First-principles data

Q: What does r²SCAN+rVV10 give for TlPrTe2 (R-3m)?
A: The mean phonon frequency ⟨ω⟩ for Tl atoms is 43 1/cm, the mean phonon frequency ⟨ω⟩ for Pr atoms is 98 1/cm and the mean phonon frequency ⟨ω⟩ for Te atoms is 91 1/cm.

Task: estimate the r²SCAN result for MgPtSi (Pnma, #62).
Answer: mean phonon frequency ⟨ω⟩ for Mg atoms 214 1/cm, mean phonon frequency ⟨ω⟩ for Pt atoms 93 1/cm and mean phonon frequency ⟨ω⟩ for Si atoms 306 1/cm

Q: What does r²SCAN give for half-Heusler TiFeSb?
A: The mean phonon frequency ⟨ω⟩ for Ti atoms is 190 1/cm, the mean phonon frequency ⟨ω⟩ for Fe atoms is 218 1/cm and the mean phonon frequency ⟨ω⟩ for Sb atoms is 144 1/cm.

Task: estimate the r²SCAN result for Ba2PbO3 (P-1).
Answer: mean phonon frequency ⟨ω⟩ for Ba atoms 100 1/cm, mean phonon frequency ⟨ω⟩ for Pb atoms 101 1/cm and mean phonon frequency ⟨ω⟩ for O atoms 297 1/cm

Q: What does r²SCAN give for MnPt2 (I41/amd, #141)?
A: The mean phonon frequency ⟨ω⟩ for Mn atoms is 189 1/cm and the mean phonon frequency ⟨ω⟩ for Pt atoms is 120 1/cm.

Task: estimate the r²SCAN+rVV10 result for YPaSe4 (C2/m, #12).
Answer: mean phonon frequency ⟨ω⟩ for Y atoms 141 1/cm, mean phonon frequency ⟨ω⟩ for Pa atoms 114 1/cm and mean phonon frequency ⟨ω⟩ for Se atoms 137 1/cm

Task: estimate the r²SCAN result for pentaniobium trisilicide (I4/mcm, #140).
Answer: mean phonon frequency ⟨ω⟩ for Nb atoms 187 1/cm and mean phonon frequency ⟨ω⟩ for Si atoms 320 1/cm

Task: estimate the r²SCAN+U result for CoGa2O4 (Imma).
Answer: mean phonon frequency ⟨ω⟩ for Co atoms 235 1/cm, mean phonon frequency ⟨ω⟩ for Ga atoms 239 1/cm and mean phonon frequency ⟨ω⟩ for O atoms 472 1/cm